crystal; space group; system; functional; remark; result
Fr₂Zn₂Te₃; C2/m, monoclinic; -; HSE06; doubtful; hole conductivity effective mass (directional harmonic mean) 0.936 m_e
Sc₅IrZn₄; P4/mmm, tetragonal; (1 1 0) face, d_slab = 9.3 Å; BEEF-vdW; -; DOS within ~0.2 eV of EF 0.973 states/eV per atom
SnPbSi₆C₄Ge₄; Amm2, orthorhombic; -; LDA; -; DOS within ~0.4 eV of EF 0.246 states/eV per atom
La₃In₂; Immm, orthorhombic; (0 1 0) face, d_slab = 7.4 Å; r2SCAN; -; specific surface energy 0.97 J m⁻²
MgNb₂Ir₃; P4/mmm, tetragonal; (1 1 0) face, d_slab = 6.2 Å; optB88-vdW; -; calculated bandgap 0.00 eV
SrNbNO2; I4cm; -; HSE06; -; "modulus of rigidity (Hill average) 85.08 GPa; Hill Young's modulus EH 204.0 GPa; elastic tensor component C11 280.5 GPa; elastic tensor component C12 73.42 GPa; elastic tensor component C13 72.88 GPa; elastic tensor component C33 113.8 GPa"
Hf₂ZrC₃; I4/mmm, tetragonal; -; HSE06; doubtful: it includes the strain energy of another functional's geometry; E_form -1.04 eV/atom
Sc₅Al₃N₈; P2/m, monoclinic; C_N (site 2 of 4), 1/16 substitution; r2SCAN; -; ΔE_sub 4.30 eV